Computed values

VZnHgGa in Amm2 by HISS (remark: doubtful: it includes the strain energy of another functional's geometry) -> total energy with respect to the Pmmm-ordered phase 15.29 meV per atom